Within PBE, ScNbGa2Sb2 (space group Pm) is found to have a density of states within about 0.4 eV of the Fermi level of 0.425 states/eV per atom.
Within PET-OMat-S+D3(BJ) (machine-learned potential), Bi2SbAsS4I4 (space group Pm) is found to have a formation energy of -0.53 eV/atom.
PtNiGeSi(110) surface (space group Pmc21) (slab thickness = 9.1 Å) was studied in PW91, where its calculated band gap equals 0.00 eV.
Within AM05, a neutral C-on-Si antisite (C_Si) (site 2 of 4) in CSi4 (space group C2/m) (in the silicon-rich limit, using a cell of 30 atoms) (remark: doubtful: it includes the strain energy of another functional's geometry) is found to have a formation energy of -0.85 eV.
Within PBE, MnCuZn2 (space group P4/mmm) is found to have a net magnetic moment of 0.68 μB/atom.
SnSiO4(010) surface (space group Cmmm) (slab thickness = 13.0 Å) was studied in PBE0@PBE, where its electron affinity equals 5.21 eV.
Within rev-vdW-DF2, CoNiSi4(11-20) surface (space group R-3m) (slab thickness = 3.8 Å) (remark: doubtful: it includes the strain energy of another functional's geometry) is found to have a surface energy of 1.69 J/m2.
PdNiGe2(100) surface (space group Pmn21) (slab thickness = 5.3 Å) was studied in PBEsol, where its work function equals 4.44 eV.